| crystal | symmetry | case | method | remark | result |
|---|---|---|---|---|---|
| hexagonal W₅MoN₆ | P-6m2, no. 187 | biaxial ε_∥ = +1%, (0001) plane | PET-OMat-S (machine-learned potential) | - | energy relative to the unstrained cell 3.415 meV/atom; mean in-plane stress, positive in tension 5.197 GPa |
| CaIrO3 | Cmcm | +1.6% biaxial strain in the (001) plane, other dimensions held | SevenNet-l3i5 (machine-learned potential) | - | energy relative to the unstrained cell 6.534 meV/atom; mean in-plane stress, positive in tension 5.402 GPa |
| orthorhombic Ti₂ZrNbGe₂Si₆ | C222, no. 21 | biaxial ε_∥ = -1.6%, (010) plane | PW91 | doubtful: it includes the strain energy of another functional's geometry | energy relative to the unstrained cell 20.22 meV/atom |
| orthorhombic MgCd₃S₄ | Amm2, no. 38 | -3% uniaxial strain parallel to [001] | DFT (LDA) | - | energy relative to the unstrained cell 1.699 meV/atom; uniaxial stress, positive in tension -0.736 GPa |
| cubic Si | Ia-3, no. 206 | (001)-plane biaxial strain: +2%, cell clamped out of plane | PET-OMAD-S (machine-learned potential) | - | energy relative to the unstrained cell 8.800 meV/atom; mean in-plane stress, positive in tension 3.743 GPa |
| HT-clinoenstatite MgSiO₃ | - | biaxial ε_∥ = +0.75%, (001) plane | PET-OMat-S (machine-learned potential) | - | energy relative to the unstrained cell 0.696 meV/atom; mean in-plane stress, positive in tension 1.317 GPa |
| rhombohedral Sn₄Ge₃Si₃ | R3m, no. 160 | +1.8% [11-20]/[0001] shear strain | SevenNet-0 (machine-learned potential) | - | energy relative to the unstrained cell 0.192 meV/atom; shear stress 0.145 GPa |
| Mo4S7Se | Cm | +0.5% uniaxial strain along [010] | PBE+D3(BJ) | - | energy relative to the unstrained cell 0.230 meV/atom; uniaxial stress, positive in tension 1.031 GPa |
| orthorhombic W₂MoO₉ | Cmmm, no. 65 | biaxial ε_∥ = +2%, (010) plane | PET-MAD-S 1.6 (machine-learned potential) | - | energy relative to the unstrained cell 15.65 meV/atom; mean in-plane stress, positive in tension 8.200 GPa |
| Rb₂AgInCl₆ double perovskite | Fm-3m, no. 225 | biaxial ε_∥ = -0.5%, (001) plane | DFT-PBEsol | - | energy relative to the unstrained cell 0.332 meV/atom; mean in-plane stress, positive in tension -0.305 GPa |
| trigonal KRbAl₂Ge₂O₈ | P3, no. 143 | (0001)-plane biaxial strain: +3%, cell clamped out of plane | DFT-PBE | - | energy relative to the unstrained cell 9.498 meV/atom; mean in-plane stress, positive in tension 3.108 GPa |
| orthorhombic Ag₃Cd₃Sn₂ | Pmm2, no. 25 | +1.5% [001]/[100] shear strain | PET-OMAD-S (machine-learned potential) | doubtful: it relaxed to a cell whose proportions differ from the given one's by over 8% | energy relative to the unstrained cell 0.165 meV/atom; shear stress 0.173 GPa |
| orthorhombic TiGeO₄ | Cmmm, no. 65 | biaxial ε_∥ = +0.8%, (001) plane | PET-OMat-S+D3(BJ) (machine-learned potential) | - | energy relative to the unstrained cell 1.433 meV/atom; mean in-plane stress, positive in tension 2.793 GPa |
| orthorhombic Ta₃VO₁₀ | Amm2, no. 38 | +4.5% [001]/[100] shear strain | PET-OMat-S (machine-learned potential) | - | energy relative to the unstrained cell 0.135 meV/atom; shear stress 0.113 GPa |
| Na3As-type Rb₃Sb | - | -4.5% uniaxial strain parallel to [1-100] | DFT-PBE | - | energy relative to the unstrained cell 5.075 meV/atom; uniaxial stress, positive in tension -0.734 GPa |
| Ruddlesden-Popper Sr2SnO4 | I4/mmm | +0.8% biaxial strain in the (110) plane | DFT-r2SCAN | - | energy relative to the unstrained cell 1.258 meV/atom; mean in-plane stress, positive in tension 1.889 GPa |